First-principles data

Compound & Symmetry & Method & Unscreened Drude plasma frequency ħω_p [eV] & Smallest principal value of unscreened ħω_p [eV] & ħω of the lowest plasmon [eV] & Q$_{LSP}$ (−ε′/ε″) at 633 nm & Opaque-surface solar absorptance α$_{sol}$ [%] & T$_{lum}$ (film thickness 10 nm) [%] \\
\hline
Sc3MgNi4 & R-3m & DFT (r2SCAN) & 5.58 & 5.51 & 13.36 & 0.37 & 38 & 46 \\